With DFT-LDA, we obtain for lanthanum indium iron oxide (La2InFeO6) [R-3] a maximum site-projected spin moment of 4.089 μ_B.

With r²SCAN, we obtain for manganese aluminum carbide (Mn3AlC) [Pm-3m] (no spin) a mean density of states in a window of roughly ±0.4 eV centred on EF of 1.505 states/eV per atom.

With HSEsol, we obtain for a sheet of ZnCl2 a calculated lowest direct band-gap energy E_dir of 6.194 eV.

With GGA-PBEsol, we obtain for lanthanum scandium hafnium oxide (LaScHf2O7) [Immm] (C2 order with 67% unlike pairs) (remark: doubtful: the cells may differ in a second way, such as a distortion that only some of them made, so their differences needn't come from the stated change) a hole effective mass (harmonic mean over directions) of 1.305 m_0 and an energy difference ΔE with respect to the C2 arrangement having 100% dissimilar-atom pairs of -81.38 meV/atom.